Calculated properties

formula; system; functional; remark; peak retarding force on the leaving fragment [eV/Å]; Δz of the departing fragment at the maximum restoring force [Å]
reconstructed F-terminated amorphous Al2O3; recoil ejection of AlF from the surface, collective outward surface-normal recoil of 21.05 eV on AlF with its co-shared ligands, 4 Al-O, 1 Al-F and 1 F-Al substrate bonds, Al 2.99 Å below the highest atom, 1.11 nm² cell, 0 K, one trajectory, ejecta = kicked atoms and ligands that came along, less those that separated; r²SCAN molecular dynamics; a learned potential made the glass; 6.29; 1.33
α-cristobalite SiO2(101) with 4.9 F per nm², then modified (added HF: 4.9 per nm²); recoil ejection of H from the surface, kick along the outward normal to the H atom and not to its ligands, which has 1 H-F bond to the surface or its ligands and lies 1.16 Å below the highest atom, 1.63 nm² cell at 0 K, one trajectory after a recoil of 7.445 eV, the departing fragment being the kicked atoms with any ligands that hung on them, less any that have broken away; r²SCAN molecular dynamics; -; 0.91; 0.05